{"compound": "wurtzite AlN:O with 12.5% anion-site substitution and 4.17% of cation sites vacant for charge compensation", "system": "unstrained Al46N42O6 supercell", "method": "hybrid DFT (HSE06)", "longitudinal bulk acoustic wave velocity along the c axis, open circuit [km/s]": 10.71}
{"compound": "Si nitride Si-N bond cleavage by HF + H3O⁺ (Si(OH)2F-NHSiH3 cluster, water as solvent)", "system": "microsolvated by 3 additional H2O, c(preassociated etchant) = 1 mol/L, associative path", "method": "ωB97M-V/SMD//B3LYP-D4", "remark": "this method missed its lab check", "relative Gibbs energy of the pre-reactive complex (25 °C, separated reactants as zero) [kJ/mol]": 33.1, "Gibbs free energy of the first transition state (Si-F bond formation and H transfer) relative to the separated reactants at 25 °C [kJ/mol]": 37.6, "ΔG of the adduct intermediate with respect to the separate reactants at 25 °C [kJ/mol]": -27.4, "Gibbs energy at 25 °C of the second transition state, where the silicon–nitrogen bond breaks, referenced to infinitely separated reactants [kJ/mol]": -6.7, "Gibbs free energy change from the separated reactants to the product complex at 25 °C [kJ/mol]": -63.7}
{"compound": "CuAu-ordered AlGaAs2", "space_group": "#115", "system": "titanium on the gallium site, ordered alloy, chemical potentials referenced to the elemental phases", "method": "rev-vdW-DF2 with HSE06 band edges", "remark": "not checked against measurements", "ΔH_f (E_F = E_VBM + E_g/2) [eV]": 0.69, "stable charge state q at midgap E_F [e]": 0.00}
{"compound": "an O vacancy with added N near the interface of amorphous SiO2 on amorphous InGaZnO4", "system": "3.3 Å into the amorphous InGaZnO4 from interface 1", "method": "DFT (r2SCAN)", "remark": "one site in one model; includes a wider rearrangement of the stack; a lower structure may be missing; not checked against measurements", "energy required to remove the N atom to a free neutral atom at fixed defect charge +2 [eV]": 1.48, "dissociation energy for release of a free N atom, E_F = E_CBM of a-InGaZnO4 [eV]": 3.21}
{"compound": "amorphous InGaZnO4 with a surface OH density of 6.9 nm⁻²", "system": "surface Ga atom (bonded to H and 3 O; 1.0 Å below the adsorbate-free surface's top heavy atom) beside reacted B2H6 (split into B2H5 (on O) and H (on Ga)), surface coverage 0.86 nm⁻²", "method": "r2SCAN+rVV10", "remark": "one small patch, and a learned potential made the glass; the surface is metastable, as it has a lower form; other products may be lower", "bond length d(Ga-H) [angstrom]": 1.54, "shortest Ga–O bond length [angstrom]": 1.85, "maximum Ga–O bond length [angstrom]": 1.95}
{"compound": "reaction Ru(PF3)2* → Ru(PF3)* + PF3* on Ru/Si-terminated CsCl-type RuSi(110)", "method": "optB88-vdW//rev-vdW-DF2", "remark": "the same calculation in rev-vdW-DF2 missed its lab check; an earlier saddle may be higher", "forward barrier E_a,fwd, referenced to the adsorbed reactant [eV]": 1.25}
{"compound": "unsupported c-HfO2(111) film (P-43m, 5 cation layers)", "system": "at -4.5% biaxial strain, bare, held to its symmetry", "method": "r2SCAN+rVV10", "remark": "this method missed its lab check; keeps its phase only while its symmetry is held", "percentage change from bulk in the separation of cation layers 1 and 2 (labelled from the positively polarised face) [%]": -2.9, "percentage change from bulk in the separation of cation layers 2 and 3 (labelled from the positively polarised face) [%]": -0.7, "percentage change from bulk in the separation of cation layers 3 and 4 (labelled from the positively polarised face) [%]": -0.6, "percentage change from bulk in the separation of cation layers 4 and 5 (labelled from the positively polarised face) [%]": -0.9}
{"compound": "zinc-blende AlAs", "system": "cobalt on the aluminum site, total magnetic moment 2 μB for q = 0 and 3 μB for q = -1", "method": "DFT (r2SCAN)", "remark": "this method missed its lab check", "transition level ε(0/-1) measured from the VBM [eV]": 0.30, "transition level ε(0/-1) measured down from the CBM [eV]": 1.51}